Ag2TiS3 (Cc); DFT-HSE06; mean nearest-neighbour (NN) distance of titanium for a coordination number of 4: 2.280 Å